DFT results

Formula & Case & Theory & Remark & Result \\
\hline
gaseous BBr2(SH) & name: dibromo(sulfanyl)borane & ωB97M-V//ωB97X-D3(BJ) & - & B 2p character of the excess-electron orbital in the relaxed anion 45 %; Br 4p character of the excess-electron orbital in the relaxed anion 20 %; B 2s character of the excess-electron orbital in the relaxed anion 10 %; H 1s character of the excess-electron orbital in the relaxed anion 8 %; excess-electron MO fraction outside the free atoms' occupied AO shells (optimized anion) 15 %; √⟨r²⟩ of the excess-electron orbital at the anion's equilibrium structure 1.9 Å \\
gaseous BMe(NH2) & name: amido(methyl)boron & ωB97M-V//ωB97X-D3(BJ) & more diffuse functions might bind the anion more & B 2p character of the excess-electron orbital in the relaxed anion 43 %; B 2s character of the excess-electron orbital in the relaxed anion 23 %; H 1s character of the excess-electron orbital in the relaxed anion 12 %; excess-electron MO fraction outside the free atoms' occupied AO shells (optimized anion) 17 %; √⟨r²⟩ of the excess-electron orbital at the anion's equilibrium structure 2.2 Å \\